Crystal	Symmetry	System	Method	Remark	Result
Al-doped wurtzite Ga0.75Sc0.25N with Al on 8.33% of cation sites	-	no applied stress, one quasirandom Ga32Sc12Al4N48 supercell, single-domain homogeneous reversal by way of the h-BN-type structure	DFT-LDA	not checked against measurements	switching barrier 234.3 meV per formula unit; energy of the reversed state relative to the start, with the dopants left in place 0.3 meV per formula unit
SnO2 (P42/mnm) heavily doped with As to 1.7×10²¹ cm⁻³ (6.25% substitution of Sn)	-	neutral dopants in a periodic supercell, undoped r2SCAN lattice parameters, without SOC	TASK on r²SCAN geometries	the same calculation in HSE06 missed its lab check	calculated change in the band gap (undoped host with as many electrons in jellium) -0.030 eV; rise of the absorption edge (undoped host with as many electrons in jellium) 1.717 eV; optical effective mass (undoped host with as many electrons in jellium) 0.456 m_e; unscreened plasma energy (undoped host with as many electrons in jellium) 2.28 eV
clean amorphous InGaZnO4 surface	-	C atom (bonded to 3 H and Ga; C-Ga 1.95 Å) of intact adsorbed GaMe3, surface coverage 0.86 nm⁻²	HSE06 ΔSCF on r²SCAN+rVV10 geometries	not checked against measurements; one small patch, and a learned potential made the glass; at best metastable, as a reacted form is lower	core-level C 1s binding-energy shift (relative to C bonded to 3 H and Ga in gaseous GaMe3) -0.50 eV
cubic Ta	Im-3m, no. 229	Ru_Ta defect	r2SCAN meta-GGA	-	Bader charge of Ru -1.45 e; magnetic moment of Ru 0.0 μB; relaxation volume -5.7 Å³; shortest Ru-Ta distance 2.80 Å
one Ni atom on free-standing monolayer h-BN with a four-atom hole (one N and its three neighbours) whose 6 rim atoms are replaced by O	-	at the transition state for passing through	r²SCAN+rVV10	-	distance from the sheet's mid-plane 0.00 Å; Bader charge of Ni 0.24 e; Hirshfeld moment of Ni 1.53 μB; net spin moment 2 μB; shortest Ni-O distance 2.08 Å; deformation energy of the sheet 0.08 eV
bare Cu(111)	-	reaction HBpin → C6H12BO2* + H* (by C-H scission; HBpin = pinacolborane), 0.88 nm² cell	rev-vdW-DF2//r²SCAN+rVV10	r2SCAN+rVV10 missed its lab check on barriers	activation barrier (from the adsorbed state) 1.44 eV; transition-state energy (relative to the separated reactants) 0.98 eV
reaction Ti(NH2)CpCl3* → Ti(NH2)CpCl2* + Cl* on N/Ti-terminated TiN(100)	-	-	harmonic transition-state theory on rev-vdW-DF2	this method missed its lab check on barriers	log10 of the forward rate constant in s⁻¹ (200 °C) 5.3; log10 of the forward rate constant in s⁻¹ (300 °C) 6.7; log10 of the forward rate constant in s⁻¹ (400 °C) 7.7; log10 of the backward rate constant in s⁻¹ (300 °C, per site at unit coverages) 5.9
gaseous ZnCpMe	-	name: (cyclopentadienyl)(methyl)zinc	ωB97X-D3(BJ)	-	zero-point energy 3.253 eV
Y,Sc-codoped polar orthorhombic (Pca2_1) ZrO2 with Y on 6.25% and Sc on 6.25% of the cation sites and compensating vacancies on 3.12% of the O sites	-	zero stress, single Zr28Y2Sc2O62 SQS, lowest-energy unconstrained switching path found, 32 f.u. reversed	DFT-LDA	not checked against measurements; a more distorted form of the stress-free polar phase is lower	switching barrier 18.3 meV per formula unit
Al(CH3)2BrCl adsorbed on Al-terminated Al3Ta(110)	-	-	RPBE//rev-vdW-DF2	the same calculation in rev-vdW-DF2 missed its lab check	formation energy (against Al(s), HBr(g), CH4(g), HCl(g) and H2(g)) -1.73 eV
NH2N* dissociation to NHN* + H* over ε-TaN(10-11) with N termination	-	-	rev-vdW-DF2	not checked against measurements	reaction energy (each species adsorbed separately) -1.22 eV
clean W(110)	-	etch step O2(g) → 2 O (each on 3 W) (O2 breaking its O-O bond), cell area 1.13 nm²	r²SCAN+rVV10	not checked against measurements	adsorption energy before reaction (negative if bound) -1.39 eV; reaction energy (from the separated reactants to the product) -8.95 eV
vacancy of S beside a vacancy of S across the layer in free-standing monolayer GeS (puckered)	-	-	HSE06 hybrid DFT	-	most stable charge with Fermi level in mid gap 0.00 e; highest stable charge 1 e; lowest stable charge -2 e
the product complex of the gas-phase ligand exchange HfF4 + AlCl3 → HfClF3 + AlCl2F	-	singlet	ωB97X-D3(BJ)	-	Hf-F distance (bond that the reaction breaks) 2.15 Å; Hf-F Mayer bond order (bond that the reaction breaks) 0.42; Al-Cl distance (bond that the reaction breaks) 4.37 Å; Al-Cl Mayer bond order (bond that the reaction breaks) 0.00; Hf-Cl distance (bond that the reaction forms) 2.32 Å; Hf-Cl Mayer bond order (bond that the reaction forms) 1.18
zinc-blende GaAs	F-43m	Gd on Ga's site, neutral, 1e20 defects/cm³	r²SCAN + T-matrix and Boltzmann transport	this method missed its lab check	mean phonon-defect scattering rate (0.5 THz) 0.22 ns⁻¹; mean phonon-defect scattering rate (1 THz) 13 ns⁻¹; mean phonon-defect scattering rate (1.5 THz) 90 ns⁻¹; mean phonon-defect scattering rate (2 THz) 100 ns⁻¹; mean phonon-defect scattering rate (3 THz) 55 ns⁻¹; mean phonon-defect scattering rate (4 THz) 6.7 ns⁻¹
Al	Fm-3m	1/2⟨110⟩ edge dislocation, Burgers vector 1/2⟨110⟩, line along ⟨112⟩, glide plane (111), dipole array with cores 25 Å apart	DFT (PBEsol)	not checked against measurements	line energy (core and elastic parts) 0.433 eV/Å; excess volume per unit length 3.5 Å³/Å